{"compound": "SrPtTeO6", "space_group": "P312", "method": "r²SCAN", "gap slope with pressure [meV/GPa]": 20.2, "theoretical gap slope with log volume [eV]": -1.98, "theoretical least direct gap slope with log volume [eV]": -2.60, "hydrostatic bulk modulus [GPa]": 98.1}
{"compound": "quadruple perovskite LaCu3Cr4O12", "method": "r²SCAN+U", "gap slope with pressure [meV/GPa]": -3.2, "theoretical gap slope with log volume [eV]": 0.71, "log moment slope with log volume": 0.45, "hydrostatic bulk modulus [GPa]": 223}
{"compound": "discandium trisulfide (Sc2S3)", "space_group": "C2/c, No. 15", "method": "r²SCAN", "gap slope with pressure [meV/GPa]": -48.1, "theoretical gap slope with log volume [eV]": 3.07, "theoretical least direct gap slope with log volume [eV]": 2.91, "hydrostatic bulk modulus [GPa]": 63.8}
{"compound": "manganese palladium oxide (MnPdO4)", "space_group": "P21/c, No. 14", "method": "r²SCAN+U", "gap slope with pressure [meV/GPa]": 22.2, "theoretical gap slope with log volume [eV]": -4.80, "theoretical least direct gap slope with log volume [eV]": -4.87, "log moment slope with log volume": 0.56, "hydrostatic bulk modulus [GPa]": 216}
{"compound": "C12H24B2F8GdNa5O21", "space_group": "R32", "method": "r²SCAN+rVV10", "gap slope with pressure [meV/GPa]": 70.1, "theoretical gap slope with log volume [eV]": -1.55, "theoretical least direct gap slope with log volume [eV]": -1.55, "log moment slope with log volume": 0.00, "hydrostatic bulk modulus [GPa]": 22.2}
{"compound": "C2H4N2O4", "space_group": "P-1, No. 2", "method": "r²SCAN+rVV10", "gap slope with pressure [meV/GPa]": -62.1, "theoretical gap slope with log volume [eV]": 0.92, "theoretical least direct gap slope with log volume [eV]": 1.01, "hydrostatic bulk modulus [GPa]": 14.8}
{"compound": "magnesium telluride (MgTe)", "space_group": "R3m, No. 160", "method": "r²SCAN+rVV10", "gap slope with pressure [meV/GPa]": 127, "theoretical gap slope with log volume [eV]": -4.91, "theoretical least direct gap slope with log volume [eV]": -4.91, "hydrostatic bulk modulus [GPa]": 38.6}
{"compound": "MnAl2Se2S2", "space_group": "C2", "method": "r²SCAN", "gap slope with pressure [meV/GPa]": -35.0, "theoretical gap slope with log volume [eV]": 1.48, "theoretical least direct gap slope with log volume [eV]": 2.75, "log moment slope with log volume": 0.04, "hydrostatic bulk modulus [GPa]": 42.3}
{"compound": "dihydrogen sulfide (H2S)", "space_group": "Pbcm, No. 57", "method": "r²SCAN+rVV10", "gap slope with pressure [meV/GPa]": -312, "theoretical gap slope with log volume [eV]": 2.60, "theoretical least direct gap slope with log volume [eV]": 2.98, "hydrostatic bulk modulus [GPa]": 8.3}
{"compound": "FeMoSbO6", "space_group": "P42nm", "method": "r²SCAN+U", "gap slope with pressure [meV/GPa]": -9.5, "theoretical gap slope with log volume [eV]": 1.92, "theoretical least direct gap slope with log volume [eV]": 1.88, "log moment slope with log volume": 0.18, "hydrostatic bulk modulus [GPa]": 202}
{"compound": "Ba2SnSbP", "space_group": "P21/m, No. 11", "method": "r²SCAN+rVV10", "gap slope with pressure [meV/GPa]": -13.5, "theoretical gap slope with log volume [eV]": 0.38, "theoretical least direct gap slope with log volume [eV]": 0.40, "hydrostatic bulk modulus [GPa]": 28.4}
{"compound": "Cu2GeSe2S", "space_group": "Cmc21, No. 36", "method": "r²SCAN", "gap slope with pressure [meV/GPa]": 43.9, "theoretical gap slope with log volume [eV]": -3.12, "theoretical least direct gap slope with log volume [eV]": -3.12, "hydrostatic bulk modulus [GPa]": 71.0}